DFT results

r²SCAN predicts that ordered Ba0.5Ca3.5Ta6O19 [R3] has a shear modulus μ of 38 GPa and an elastic modulus (E) of 101 GPa.